Calculated properties

Ga-O bond-breaking step in the wet etch of Ga(OH)2(H2O)-OSi(OH)3 (cluster model of Ga silicate) by aqueous HF with H3O⁺, 3 further explicit waters, etchant at 1 mol/L, its parts already together, a path on which the metal first binds the new group by r²SCAN-D4/SMD//B3LYP-D4 (remark: this method missed its lab check; includes the metal's uptake of water; the metal may hold too few waters; forms with a further bridge, which can be much lower, were left out) -> free energy of the pre-reaction complex with respect to the isolated reactants at 25 °C -29.5 kJ mol⁻¹, first transition-state free energy with respect to infinitely separated reactants (gallium–fluorine bond formation and hydrogen transfer, 25 °C) -8.2 kJ mol⁻¹, relative free energy ΔG of IM1 at 25 °C (bond still intact, new ligand other than water at the metal centre, separated reactants taken as zero) -59.1 kJ mol⁻¹, ΔG of TS2 vs. separated reactants (H transfer, 25 °C) -26.6 kJ mol⁻¹, relative Gibbs energy ΔG of INT2 (bond uncleaved, incoming non-water group bound to the metal, 25 °C, separated reactants as zero) -31.1 kJ mol⁻¹, TS3 free energy vs. free reactants (Ga-O bond rupture, 25 °C) -21.8 kJ mol⁻¹